Calculated properties

Task: estimate the r²SCAN+U+rVV10 result for AgFeCl5 (C2/c, monoclinic).
Answer: electron effective mass for density of states calculations 1.9 m₀, CB effective density of states at room temperature 6.6e+19 cm⁻³, ΔE to next CB (same spin) 0.18 eV, valence-band hole effective mass 0.77 m₀, hole DOS mass mdh 2.2 m₀ and Nv at room temperature 8.4e+19 cm⁻³

Task: estimate the DFT (r2SCAN) result for Ag2BiZnF8 (P2/m).
Answer: electron effective mass for density of states calculations 4.0 m₀, CB effective density of states at room temperature 2e+20 cm⁻³, ΔE to next CB (same spin) 3.38 eV, separation between the spin-up and spin-down conduction band minima 3.17 eV, valence-band hole effective mass 7.8 m₀ and hole DOS mass mdh 5.3 m₀